Simulation summary

| Formula | Space group | Case | Theory | Remark | Result |
|---|---|---|---|---|---|
| bare W(110) surface | - | bis(ethylbenzene)molybdenum adsorbed on a full inhibitor layer of ethanol (bound by EtOH → C2H5O* + ½ H2; 6.7 per nm²), in-plane cell area 1.48 nm², pressure of the gas 10 Pa | transition-state theory on rev-vdW-DF2//r2SCAN+rVV10 | not checked against measurements; with estimated vibrations | log10 of the fractional coverage of physisorbed or chemisorbed intact molecules in equilibrium with the gas at 250 °C, not counting reactions -9.3 |
| aqueous cleavage of the Si-N bond of Si(NHSiH3)2(OH)-NHSiH3 (a cluster model of silicon nitride) by NH2OH (by its O) | - | 1 M etchant, 3 more waters treated explicitly, associative channel | ωB97M-V/SMD//B3LYP-D4 | this method missed its lab check; ωB97M-V's Si-N barriers are far below those from measured etch rates | gas-phase electronic energy term in the Gibbs free energy barrier ΔG‡ at 25 °C 16.1 kJ mol⁻¹; implicit solvation contribution to the free energy barrier at 25 °C -10.9 kJ mol⁻¹; zero-point correction to the Gibbs free energy barrier at 25 °C 3.3 kJ mol⁻¹; thermal contribution to the activation enthalpy (excluding zero-point energy) at 25 °C -2.1 kJ mol⁻¹; −TΔ‡S (25 °C) 59.2 kJ mol⁻¹ |
| pristine Ta(110) | - | ordered monolayer of the phosphonic acid C18H39O3P (R-PO(OH)2 → RPO3H* + ½ H2, R = octadecyl), Γ = 4.35 molecules nm⁻², 1/cell | rev-vdW-DF2 | - | gauche defect count of the molecular tails 0 per cell; average number of molecule–surface bonds 2 per molecule; average distance from the adsorbate's O to the surface Ta atoms it is bonded to 2.13 Å |
| YPb3 | Pm-3m | r2SCAN structure | PBEsol + Boltzmann transport with a constant mean free path | the same calculation in r2SCAN missed its lab check | ordinary low-field Hall coefficient RH at 295 K (negative for electrons) 2.65 ×10⁻¹⁰ m³/C |